Calculated properties

[transition-state theory with Eckart tunneling on ωB97M-V//ωB97X-D3(BJ)] the gas-phase abstraction Ir(acac)(cod) + OH → Ir(CH3C(O)CHC(CH2)O)(cod) + H2O, acac: acetylacetonate, cod: 1,5-cyclooctadiene (remark: not checked against measurements; part of the path wasn't followed, so the barrier may be higher; overstated, as the saddle lies below the reactants): log10 of the high-pressure-limit rate constant (cm³ molecule⁻¹ s⁻¹) at 100 °C = -10.7, log10 of the high-pressure-limit rate constant (cm³ molecule⁻¹ s⁻¹) at 200 °C = -11.4, log10 of the high-pressure-limit rate constant (cm³ molecule⁻¹ s⁻¹) at 300 °C = -11.8, log10 of the high-pressure-limit rate constant (cm³ molecule⁻¹ s⁻¹) at 400 °C = -12.1